Computed values

At the PBE0-D3(BJ) level, gaseous PtCl (remark: spin-orbit coupling is treated only roughly) shows a R(Pt-Cl), central atom-ligand of 2.141 Å, an IAO atomic charge at the Pt center of 0.27 e and a Bader charge of the central Pt atom of 0.30 e.
At the ωB97X-D3(BJ) level, gaseous PtCl2(CO)2 (name: dicarbonyldichloroplatinum) shows a central atom–ligand distance d(Pt–Cl) of 2.282 Å, a central atom–ligand distance d(Pt–C) of 1.904 Å, an angle subtended at Pt by two C atoms of 98 °, a smallest ∠(C–Pt–Cl) of 85 °, a largest C–Pt–Cl bond angle of 177 ° and an angle subtended at Pt by two Cl atoms of 92 °.